DFT results

Formula  Space group  Functional  Result  lab value
sodium silver fluoride (NaAg$_{3}$F$_{4}$)  Pm-3m, no. 221  DFT-r2SCAN  density 6.04 g/cm³; energy above competing phases 37 meV/atom; cohesive energy 3.22 eV/atom  -
elpasolite Cs$_{2}$NaLuBr$_{6}$  Fm-3m, no. 225  r2SCAN+rVV10  density 4.55 g/cm³; energy above competing phases -15 meV/atom; cohesive energy 3.70 eV/atom  Cs2NaLuBr6 (Fm-3m): density 4.3 g/cm³ (Ce-doped)
manganese niobium sulfide (MnNb$_{2}$S$_{4}$)  Pnnm, no. 58  HSE06+D3  density 5.18 g/cm³  Mn0.5NbS2 (alloy, hexagonal): density 4.71 g/cm³
KSbSe$_{2}$  C2/c, no. 15  r2SCAN+rVV10  density 4.12 g/cm³; energy above competing phases -15 meV/atom; cohesive energy 3.09 eV/atom  -
barium manganese iron oxide (Ba$_{2}$MnFeO$_{5}$)  Aem2, no. 39  DFT-r2SCAN  density 6.07 g/cm³; cohesive energy 5.34 eV/atom  -
Mn5O6  C2  r2SCAN+U  density 4.92 g/cm³; energy above competing phases 74 meV/atom  -
Tl$_{2}$PtI$_{4}$Cl$_{2}$  P2$_{1}$/c, no. 14  r2SCAN+rVV10  density 6.66 g/cm³; energy above competing phases 13 meV/atom; cohesive energy 2.78 eV/atom  -
tantalum ruthenium osmium phosphide (Ta$_{2}$RuOsP$_{2}$)  Pmc2$_{1}$, no. 26  DFT-r2SCAN  density 14.07 g/cm³; energy above competing phases 29 meV/atom; cohesive energy 6.92 eV/atom; states at Fermi level 0.21 per eV per atom  -
Ni$_{4}$PdPt intermetallic  C2/m, no. 12  DFT-r2SCAN  density 12.13 g/cm³; energy above competing phases 38 meV/atom  -
AuIn intermetallic  P6$_{3}$/mmc, no. 194  DFT-r2SCAN  density 11.59 g/cm³; energy above competing phases -27 meV/atom; cohesive energy 3.19 eV/atom; states at Fermi level 0.41 per eV per atom  -
silver iodide (AgI)  P3$_{1}$21, no. 152  r2SCAN+rVV10  density 6.38 g/cm³; cohesive energy 2.56 eV/atom  AgI (cubic): density 5.67 g/cm³; AgI (phase not stated): cohesive energy 109 kcal/mol (four-coordinate structure)
BeB2Se4  I-4  DFT-r2SCAN  density 4.82 g/cm³; cohesive energy 4.12 eV/atom  -
MnCrTe$_{2}$I  Pnma, no. 62  r2SCAN+rVV10  density 5.93 g/cm³; energy above competing phases 32 meV/atom; cohesive energy 3.29 eV/atom  -
sodium aluminum arsenide (Na$_{3}$AlAs$_{2}$)  Ibam, no. 72  DFT-r2SCAN  density 2.82 g/cm³; energy above competing phases -42 meV/atom; cohesive energy 2.76 eV/atom  density 2.8 g/cm³ (orthorhombic, calculated from lattice parameters, X-ray)
MoOsIr  P2/m  DFT-r2SCAN  density 18.28 g/cm³; cohesive energy 7.17 eV/atom; states at Fermi level 0.59 per eV per atom  -
barium lead antimonide (BaPb$_{2}$Sb$_{2}$)  P-3m1, no. 164  optB86b-vdW  density 7.00 g/cm³; energy above competing phases 28 meV/atom; states at Fermi level 0.01 per eV per atom  -